Simulation summary

Au₅Hf₃ [P4/mmm, No. 123]; DFT (PBEsol); computed E_g 0.00 eV
InAg₅Au₄(100) surface [C2/m, No. 12], 14.5 Å thick; r2SCAN+D3(BJ)-ATM; computed E_g 0.00 eV
WTi3Mo2C6 [C2/m], (110) surface, 8.6 Å film; r2SCAN meta-GGA; computed E_g 0.00 eV
OsBeSi [I4mm, No. 107]; HSE06 hybrid DFT; computed E_g 1.22 eV
AgAuK₂O₄(010) surface [Amm2, No. 38], 10.7 Å thick; vdW-DF3-opt2; computed E_g 0.21 eV
MgPtIn, (110) film, about 11 Å thick, with Ga for the outermost In; HISS+SOC; computed E_g 0.00 eV
PtLi₂H₆(111) surface [Fm3̄m, No. 225], 7.6 Å thick; optB88-vdW; computed E_g 3.53 eV
AuKSe(010) surface [Cmcm, No. 63], 16.3 Å thick; WC; computed E_g 1.98 eV
Zn₂PdBa(001) surface [Cmcm, No. 63], 3.8 Å thick; DFT (PBEsol); computed E_g 0.00 eV
PtRuP, (110)-oriented slab, around 8 angstroms thick, outermost platinum swapped out for gold; HSE06 hybrid DFT; computed E_g 0.00 eV
SnZnSSe [P3m1], sheet, 3 layers; HISS; computed E_g 1.37 eV
TiIr4Al5 [P4/mmm], (110) surface, 4.2 Å film; HSE06 hybrid DFT; computed E_g 0.00 eV
Al₂In₃P₃Sb₂ [R3m, No. 160]; HSE06 hybrid DFT; computed E_g 0.31 eV
Cd₂PbSeTe₂ [Cm, No. 8]; r2SCAN meta-GGA; computed E_g 1.60 eV
AuBa₂O₄(001) surface [I4/mmm, No. 139], 12.9 Å thick; optPBE-vdW; computed E_g 0.00 eV
Mn2TiSe4 [Cm], (010) surface, 3.5 Å film; r2SCAN meta-GGA; computed E_g 1.25 eV
OsLaRb₂O₆(110) surface [Fm3̄m, No. 225], 9.0 Å thick; HSE06 hybrid DFT; computed E_g 0.00 eV
NbTaN [P2₁/m, No. 11]; DFT-LDA; computed E_g 0.00 eV
CdPb₂Te₃(112̄0) surface [P3̄m1, No. 164], 11.1 Å thick; N12-SX; computed E_g 1.31 eV
Bi₂MgO₄ [C2/m, No. 12]; HSE06 hybrid DFT; computed E_g 3.33 eV
Ta₈Ti(110) surface [I4/mmm, No. 139], 13.9 Å thick; HSE06 hybrid DFT; computed E_g 0.00 eV
Au₃SrSi₂(100) surface [C2/m, No. 12], 7.3 Å thick; HISS; computed E_g 0.00 eV
GaAl₃P₂As₂ [P1̄, No. 2]; HSE06 hybrid DFT; computed E_g 1.03 eV
Al₃CuFe₂, (110)-oriented slab, around 8 angstroms thick, outermost copper swapped out for manganese; HSE06 hybrid DFT; computed E_g 0.00 eV